First-principles data

We ran rev-vdW-DF2 on AlSe2 (P-3m1) and found that its heat of formation is -0.57 eV/atom.
We ran GGA-PBEsol on monoclinic Ni$_{6}$Pt$_{2}$Fe$_{6}$CoV (Cm, #8) (remark: doubtful) and found that its heat of formation is -0.06 eV/atom.
We ran HSE on rhombohedral ZrKS$_{2}$ (R$\bar{3}$m, #166) (remark: doubtful: it includes the strain energy of another functional's geometry) and found that its heat of formation is -1.64 eV/atom.
We ran LDA on beta-molybdenum digermanide and found that its heat of formation is -0.17 eV/atom.